First-principles data

BaLaAgSe2S in Cmcm, at 300 K by r²SCAN+rVV10 => a-axis lattice thermal conductivity of a single 100 nm grain 2.0 W/(m·K), lattice contribution to the thermal conductivity along b within one grain of size 100 nm 0.90 W/(m·K), c-axis lattice thermal conductivity of a single 100 nm grain 1.5 W/(m·K)